Calculated properties

DFT-PBEsol predicts that Ni2AuIn [P4/mmm] (remark: doubtful: the average over energy may be far from the value at the Fermi level itself, and can even change the other way) has a DOS within ~0.2 eV of EF of 0.320 states/eV per atom.